1. vacuum-separated HfO2 (101) slab containing 6 cation planes and constructed from the tetragonal structure (space group P42/nmc), indexed on a 3.6 × 3.6 × 5.2 Å cell, bare, doped with 2 Sc for Hf and 1 O vacancy per 45 Å² cell, dopants in the second cation layer: LDA on r²SCAN+rVV10 geometries (remark: not checked against measurements; the doped film is only metastable) solution energy (taking up bixbyite Sc2O3 and giving off monoclinic HfO2) -0.078 eV per Sc, change on doping in the vacuum-level step (face near the dopants minus far face) -0.84 eV